Simulation summary

Within HSE06 hybrid DFT, an Al vacancy (VAl) in rhombohedral perovskite LaAlO3 (net magnetization 0 μB (q = -1), 1 μB (q = -2)) (remark: one charge is never the lowest (negative U); one vibration describes it poorly; from an extrapolated curve; such barriers missed their lab check, and real ones can be far lower) is found to have a classical electron capture barrier at charge -1 from the configuration coordinate diagram of 0.05 eV and a classical hole capture barrier at charge -2 from the configuration coordinate diagram of 0.39 eV.